{"formula": "Sc5RuAu4", "sg": "P4/mmm, #123", "xc": "r2SCAN+SOC", "remark": "doubtful: it includes the strain energy of another functional's geometry", "enthalpy of formation [eV/atom]": -0.9}
{"formula": "TiIrAu", "sg": "C2/m, #12", "xc": "optB88-vdW", "remark": "doubtful: it includes the strain energy of another functional's geometry", "enthalpy of formation [eV/atom]": -0.6}
{"formula": "WSnS2Se2", "sg": "Cm", "case": "sheet, 1 layer", "xc": "r2SCAN-L", "remark": "doubtful: it includes the strain energy of another functional's geometry", "enthalpy of formation [eV/atom]": -0.3}
{"formula": "Nb3Mo13", "sg": "Pm-3m", "xc": "HSE06", "enthalpy of formation [eV/atom]": -0.1}
{"formula": "Re3S3Se2Te", "sg": "Cm, #8", "xc": "rev-vdW-DF2", "enthalpy of formation [eV/atom]": -0.3}
{"formula": "Sc2SbSe", "sg": "Pnma, #62", "xc": "r2SCAN-L", "remark": "doubtful: it includes the strain energy of another functional's geometry", "enthalpy of formation [eV/atom]": -1.4}
{"formula": "Zr4Ag4Si3Ge5", "sg": "I4mm, #107", "xc": "SOGGA", "remark": "doubtful: it includes the strain energy of another functional's geometry", "enthalpy of formation [eV/atom]": -0.5}
{"formula": "Ba2IrGaN", "sg": "P4/mmm, #123", "xc": "SCAN", "enthalpy of formation [eV/atom]": -0.5}
{"formula": "GeAsF5", "sg": "P1, #1", "xc": "r2SCAN+rVV10", "enthalpy of formation [eV/atom]": -2.2}
{"formula": "Cd2HgZnS4", "sg": "Pm", "xc": "HSE06", "remark": "doubtful: it includes the strain energy of another functional's geometry", "enthalpy of formation [eV/atom]": -0.6}
{"formula": "Cd2Zn4SSe5", "sg": "Cm, #8", "xc": "PBEsol", "enthalpy of formation [eV/atom]": -0.6}
{"formula": "Sr3Ru4Sn4", "sg": "I-43m, #217", "xc": "r²SCAN", "enthalpy of formation [eV/atom]": -0.4}
{"formula": "NbS2F2", "sg": "P-1, #2", "case": "2D form, 1 layer", "xc": "rVV10", "enthalpy of formation [eV/atom]": -1.9}
{"formula": "NbPdTe2", "sg": "P2_1/c, #14", "xc": "HSE06+D3(BJ)", "remark": "doubtful: it includes the strain energy of another functional's geometry", "enthalpy of formation [eV/atom]": -0.5}
{"formula": "Hf4CN", "sg": "Cmmm, #65", "xc": "r2SCAN-L", "remark": "doubtful: it includes the strain energy of another functional's geometry", "enthalpy of formation [eV/atom]": -1.0}
{"formula": "A15 Nb3Ga", "sg": "Pm-3n", "xc": "SevenNet-l3i5 (machine-learned potential)", "enthalpy of formation [eV/atom]": -0.2}